Calculated properties

PBEsol ΔSCF on r2SCAN geometries run on TiN(001)/a-Ta₂O₅/TiN(001) MIM structure with 5.2 added oxygen atoms per nm², O atom (bonded to 1 Ti at 1.84 Å and 1 Ta at 1.92 Å with an angle of 153°; 3.5 Å from the defect's centre; 2.0 Å into the amorphous Ta2O5 from the electrode's outer plane) at interstitial H (2.4 Å into the amorphous Ta2O5 from the electrode's outer plane) in a stack (remark: atoms' shifts narrowly missed their lab check; one small model of the interface; the oxide's binding energies are probably too high) finished: O 1s BE (vs. EF, calibrated to one measured line) = 530.10 eV
HSE06 on r2SCAN geometries run on 4H-SiC (P63mc) doped with 7.6×10²⁰ cm⁻³ Cd (1.56% of the C sublattice), neutral dopant in a periodic supercell, hexagonal site with 4 Si neighbors, undoped r2SCAN lattice parameters, 3m site symmetry, without SOC (remark: not checked against measurements) finished: theoretical mean energy of the majority-spin Cd p level in the gap relative to the VBM = 1.73 eV, theoretical bottom of the Cd p in-gap level in the majority-spin channel, referenced to the valence band maximum = 1.50 eV, theoretical maximum energy of the majority-spin Cd p-derived gap states above the VBM = 1.99 eV, degree of filling of the majority-spin cadmium p level in the forbidden gap = 100 %, on-site Cd contribution to the majority-channel Cd p state in the forbidden gap = 29 %
r2SCAN molecular dynamics run on initially bare Mo(110), then modified (added N: 10.7 per nm²), recoil ejection of N from the surface, kick along the outward normal to the N atom, which has 3 N-Mo bonds to the surface and lies 0.33 Å below the highest atom, 0.84 nm² cell at 0 K, one trajectory after a recoil of 10.2 eV finished: change in potential energy ΔU at t = 47.65 fs = 6.80 eV, change in potential energy ΔU at t = 61.56 fs = 7.42 eV
HISS run on Si, Fᵢ–S_Si complex, M_tot = 0 μ_B at q = +1, M_tot = 1 μ_B at q = 0 (remark: it has rearranged away from the named sites) finished: configuration coordinate displacement ΔQ for the +1/0 transition = 0.32 amu^½ Å, maximum ionic displacement between the +1 and 0 charge states = 0.02 Å
HSE06 hybrid DFT run on GaN, Si_Ga–Mn_Ga complex, most favourable atomic arrangement for each defect charge (remark: not checked against measurements) finished: trap level Et − Ev (+/0) = 1.23 eV, dε(+1/0)/dP, referenced to the VBM = 14 meV/GPa, ∂(E_CBM − ε(+1/0))/∂P = 24 meV/GPa
HSE06 hybrid DFT run on cubic SrTiO₃, Ce_Sr defect finished: Ce–O nearest-neighbour bond length for charge +2 = 2.26 Å, Ce displacement from the ideal lattice site, charge state +2 = 0.30 Å, Ce–O nearest-neighbour bond length for charge +1 = 2.57 Å, Ce displacement from the ideal lattice site, charge state +1 = 0.01 Å
ωB97M-V/SMD//B3LYP-D4 with no outer waters run on aqueous conversion of [Zr(HPO4)2(OH)(H2O)2]⁻ (pentagonal bipyramidal, singlet, ligand bound by 4 phosphoryl O, protonated at phosphoryl O ×2) to [Zr(HPO4)(H2PO4)(OH)2(H2O)]⁻ (octahedral, singlet, ligand bound by 3 phosphoryl O, protonated at phosphoryl O ×3), balanced by liquid water; ligand, in any protonation state: phosphate (remark: not checked against measurements) finished: ΔG⦵ at 25 °C = 5.0 kJ/mol
r2SCAN meta-GGA run on corundum (Al₂O₃), C_O defect, spin-polarized, total moment 0 μB at charge state +6 and 1 μB at charge state +5, not the lowest-energy structure but a metastable one at charge state +6 (remark: it has rearranged away from the named sites; one charge is never the lowest (negative U); the same atoms are lower as another defect; an unsure charge correction) finished: configuration coordinate displacement ΔQ for the +6/+5 transition = 2.01 amu^½ Å, maximum ionic displacement between the +6 and +5 charge states = 0.31 Å
harmonic transition-state theory on RPBE//rev-vdW-DF2 run on bond-breaking step HCHO* → HCO* + H* on chlorine-precovered iridium (111), 7.8 Cl nm⁻², in-plane cell area 1.03 nm² (remark: the layer rearranges into a higher form than its reference, and a lower one may exist; the search may have missed a lower arrangement of the layer) finished: log10 kb (s⁻¹ per site, unit coverages) at 300 °C = 5.5
r2SCAN+rVV10 run on H-covered Si(001)-2×1, strained by −3.0% in its plane, neutral Al atom on Si's site, 2.22 nm² cell finished: mean length of the Al atom's bonds to the host (in the top atomic layer) = 2.51 Å, mean length of the Al atom's bonds to the host (in the second atomic layer) = 2.43 Å, mean length of the Al atom's bonds to the host (in the third atomic layer (between the dimer rows)) = 2.42 Å, mean length of the Al atom's bonds to the host (in the third atomic layer (under a dimer row)) = 2.41 Å, mean length of the Al atom's bonds to the host (in the fourth atomic layer (between the dimer rows)) = 2.42 Å, mean length of the Al atom's bonds to the host (in the fourth atomic layer (under a dimer row)) = 2.38 Å
r2SCAN meta-GGA run on HfZrO₄ [Pc], Hᵢ–Ti_Hf complex, polar orthorhombic phase, Hf and Zr in alternate (001) planes, charge -3, C1 symmetry, atom: the defect's H, with 1 Zr, 1 Hf and 5 O as neighbours finished: on-site IFC along the stiffest principal axis (rest of the lattice fixed) = 8.71 eV/Å², on-site IFC (intermediate axis, other atoms fixed) = 6.82 eV/Å², on-site force constant along the softest direction (all other atoms fixed) = 3.91 eV/Å², H − D isotopic difference in harmonic zero-point vibrational energy (ZPVE) = 70 meV
r2SCAN meta-GGA run on bixbyite In₂O₃ [Ia-3], N_O–Hf_In complex, charge 0, C1 symmetry, local vibrational mode: the only one (remark: its lab check passed, but had no case like this) finished: ω_harm = 718 cm^-1, harmonic frequency ω with nitrogen-15 substituted for the defect's nitrogen-14 atom = 702 cm^-1
ωB97M-V//ωB97X-D3(BJ) run on gas-phase protolysis Ru(C2H5)Cp(CO)2 + CH3CH2OH → Ru(CH3CH2O)Cp(CO)2 + C2H6 (remark: this method missed its lab check on transition metals' reaction enthalpies) finished: ΔH of reaction at 298 K = 8.7 kJ/mol, Gibbs free energy of reaction at 100 °C and 1 bar = 16.9 kJ/mol, Gibbs free energy of reaction at 200 °C and 1 bar = 19.7 kJ/mol, Gibbs free energy of reaction at 300 °C and 1 bar = 22.6 kJ/mol, Gibbs free energy of reaction at 400 °C and 1 bar = 25.7 kJ/mol
ωB97X-D3(BJ) run on gaseous V((CH3)3CNH)Cl3 finished: electric dipole moment = 4.58 D
PBE0-D3(BJ)/SMD//B3LYP-D4 run on Si-H bond scission in Si(SiH₃)₂(OH)-H by OH⁻ and N(CH₃)₄⁺ in aqueous solution (model of silicon), associative route in 1 M pre-associated etchant with 3 extra explicit solvent waters (remark: this method missed its lab check; the change with temperature is unreliable; rough, as its top isn't a saddle) finished: log10 of the pseudo-first-order Eyring rate constant per bond in s⁻¹ at 80 °C and 1 mol/L preassociated etchant = 3.5
r2SCAN meta-GGA run on Pt on Si's site near the interface of HfO2/SiO2 on Si0.75Ge0.25(001) strained to Si, 3.1 Å into the Si0.75Ge0.25 from interface 1, the upper (001) face of Si0.75Ge0.25 against SiO2 (remark: one site in one model; shallow levels aren't counted) finished: stable charge state at the VBM of Si₀.₇₅Ge₀.₂₅ = 0.00 e, q(EF = E_CBM), Si₀.₇₅Ge₀.₂₅ = -1 e
ωB97M-V//ωB97X-D3(BJ) run on gaseous Mg(SiMe3)2, name: bis(trimethylsilyl)magnesium (remark: not checked against measurements) finished: IE_v = 7.18 eV, adiabatic ionization energy (AIE) = 6.62 eV, adiabatic electron affinity EA_ad = 0.41 eV, vertical detachment energy (VDE) of the anion = 1.04 eV
HSE06 on r2SCAN geometries run on AlSb [F-43m], Te_Sb at the Sb core of the 30° Shockley partial dislocation, Burgers vector 1/6⟨112⟩, line along ⟨110⟩, glide plane (111), core structure: glide set, with its core atoms paired along the line, one defect per 17.5 Å of line (remark: the same calculation in r2SCAN missed its lab check in Si; the core shifts or is rebuilt, so it depends on the defects' spacing; includes the potential of a charged line, which depends on the cell) finished: segregation energy from the bulk (charge state +1) to the dislocation core (charge state -1), Fermi level at mid-gap, sign chosen so that positive means attraction = 0.84 eV, Eb to the dislocation (q = +1, Eb > 0 attractive) = -0.04 eV
rev-vdW-DF2//r2SCAN+rVV10 run on Ge(111) whose top-layer Ge atoms each carry one F, etch step Cl2(g) → Cl (on a further Ge) + Cl (on a further Ge), with the surface's Ge-Ge and Ge-Ge parted, and Ge-F formed (the first reaction of Cl2 near the Ge-Ge back bond of (*Ge)GeF3; once the site has reacted with 2 F2), surface area of 1.25 nm² per cell (remark: r2SCAN+rVV10 missed its lab check on barriers; a ligand bridges two atoms, which the equation doesn't show; an adsorbed atom starts beneath the surface; another bond may react more easily) finished: Ea,rev = 1.77 eV
DFT (PBEsol) run on (0001) surface of β-Si₃N₄ bearing 6.0 NH₂ and 6.0 NH per square nanometer, band of the Ru-N stretch of NH bonded to Ru and Si (mixed with the skeletal bend at Si bonded to four N; one mode per cell) at the reacting site after the step N-H* + Ru(EtCp)(dmpd) → N-Ru(EtCp)* + Hdmpd (dmpd = 2,4-dimethylpentadienyl), in-plane cell area of 1.5 nm² (remark: not checked against measurements; the product may have lower forms; less sure, as it couples to atoms that were held; rough, from few k-points) finished: IR band intensity per simulation cell (sum over both field directions parallel to the surface) = 10 km/mol
LAK on r2SCAN geometries run on wurtzite CdSe, space group P6₃mc (No. 186), doped with I at 2.78% of the Se sites (4.9×10^20 cm^-3), non-SOC calculation, ordered array of charge-neutral dopants, undoped r2SCAN+rVV10 cell parameters (remark: the same calculation in HSE06 missed its lab check) finished: theoretical shift in bandgap energy from the undoped to the doped crystal (host-like band edges) = 0.012 eV
HSE06-D3(BJ)//r2SCAN+rVV10 run on (111) face of Cu₂O with no preadsorbed species, etch step CF4(g) → CF3 (near the surface, with no covalent bond to it) + F (on 1 Cu), with the surface's Cu-Cu and Cu-Cu formed (CF4 breaking its C-F bond), simulation cell of 1.24 nm² (remark: its electronic state is in doubt; the surface is metastable, as it has a lower form) finished: theoretical HOMO–LUMO gap of the thin slab at the transition state, including surface states = 0.65 eV, theoretical energy gap Eg of the thin slab with its surface states after reaction, before product desorption = 0.66 eV
HSE06 on r2SCAN geometries run on InP [F-43m], Be interstitial at the In-core 30° Shockley partial dislocation, Burgers vector 1/6⟨112⟩, line along ⟨110⟩, glide plane (111), core structure: glide set, with its core atoms paired along the line, one defect per 16.7 Å of line (remark: not checked against measurements) finished: ground-state charge of the core-segregated defect, Fermi level 65% of the gap above the valence band edge = 2 e, stable q (bulk site, EF 65% of the way from VBM to CBM) = 2 e
DFT-LDA run on polar Pca2₁ HfO₂ with cation-site fractions of 6.25% Sc and 6.25% P, zero stress, single Hf₂₈Sc₂P₂O₆₄ SQS, single domain, axis 1 ∥ long axis, axis 3 ∥ P (fluorite reference) (remark: not checked against measurements; uncertain, as one strain is very soft) finished: piezoelectric strain constant d33 = -2.6 pm/V, piezoelectric strain constant d31 = -1.2 pm/V, piezoelectric strain constant d32 = -4.2 pm/V, piezoelectric strain constant d15 = -2.6 pm/V, piezoelectric strain constant d24 = 19.3 pm/V
rev-vdW-DF2 run on Mo(N(CH3)2)4 adsorbed on Si-terminated tetragonal MoSi2(112) precovered with 1.2 N(CH3)2 per nm², 1.65 nm² cell (remark: this method missed its lab check on clean surfaces) finished: chemisorption or physisorption energy (negative if bound) = -3.20 eV
r2SCAN meta-GGA run on SiC [F-43m], Si-site Fe at the 90° C-core Shockley partial, Burgers vector 1/6⟨112⟩, line along ⟨110⟩, glide plane (111), core structure: glide set, with the double-period reconstruction, one defect per 12.3 Å of line (remark: not checked against measurements) finished: (0/-1) transition level above the bulk valence band maximum for the defect at the dislocation core = 1.39 eV, charge transition level ε(+1/0) in the bulk, relative to the VBM = 0.65 eV, charge transition level ε(0/-1) in the bulk, relative to the VBM = 0.93 eV
r2SCAN meta-GGA run on HfO2 [Pca21], C on O's site next to interstitial H, charge +3, at a 3-fold site of O, C1 symmetry, local vibrational mode: the 5th highest of 5, mainly a stretch of O-C finished: mode kinetic energy fraction on the defect C = 0.61, fraction of the mode's kinetic energy on one O atom 1.46 Å from the defect C atom = 0.26, fraction of the mode's kinetic energy on one O atom 1.44 Å from the defect C atom = 0.06, mode kinetic energy fraction on the defect H = 0.03
binary-encounter-Bethe (BEB) theory on G0W0 levels//ωB97X-D3(BJ) run on gaseous Sn(OMe)2, name: dimethoxotin (remark: not checked against measurements) finished: ⟨σ_ion v⟩ for Maxwellian electrons at kT_e = 2 eV = 4e-16 m³/s, ⟨σ_ion v⟩ for Maxwellian electrons at kT_e = 3 eV = 3.1e-15 m³/s, ⟨σ_ion v⟩ for Maxwellian electrons at kT_e = 5 eV = 2e-14 m³/s, ⟨σ_ion v⟩ for Maxwellian electrons at kT_e = 10 eV = 9.9e-14 m³/s
TASK on r2SCAN+rVV10 geometries run on ferroelectric Pca2_1 ZrO₂(001) film sandwiched between Mo(110) electrodes under short-circuit conditions, 8 cation planes thick, bcc Mo strained to fit the film, abrupt single-domain model, polarization counted from cubic fluorite, with 1/2 N added for each outermost cation at its top interface, polarized toward the top interface (remark: not checked against measurements) finished: top-interface CBO shift from the stoichiometric-interface value = -0.64 eV
rev-vdW-DF2 run on RuOF₄ on Ru(0001) with 9.8 preadsorbed O atoms per nm², in-plane cell area 1.02 nm² (remark: the layer rearranges into a higher form than its reference, and a lower one may exist) finished: shortest Ru(adsorbate)–Ru(surface) bond length = 2.49 Å, minimum adsorbate–surface F–Ru distance = 2.13 Å, minimum adsorbate–surface O–Ru distance = 1.99 Å, max. Ru-F bond length (adsorbate) = 2.03 Å, ruthenium–oxygen bond length in the adsorbate = 2.10 Å
harmonic transition-state theory on RPBE//rev-vdW-DF2 run on surface reaction SiH₂I* → SiHI* + H* over ZrSi₂(021), Si-terminated, axes c < a < b (remark: a pose with a barely broken bond is lower) finished: log10(k1/s⁻¹), forward step, T = 200 °C = 8.0, log10(k1/s⁻¹), forward step, T = 300 °C = 8.8, log10(k1/s⁻¹), forward step, T = 400 °C = 9.4
HSE06 hybrid DFT run on baddeleyite (ZrO₂), Si_Zr–Al_Zr complex, charge 0, spin 1/2, about C1 symmetry, nucleus: Zr with 7 O at 2.07 to 2.22 Å, 2.22 Å from the atom with the most spin (remark: a lower, rearranged state exists; the isotropic part is numerically unsure by about 3 MHz; the isotropic part lacks core polarization) finished: zirconium-91 principal hyperfine coupling (smallest in magnitude) = 10.5 MHz, zirconium-91 principal hyperfine coupling (intermediate in magnitude) = 11.0 MHz, ⁹¹Zr hyperfine interaction tensor eigenvalue of greatest magnitude = 12.9 MHz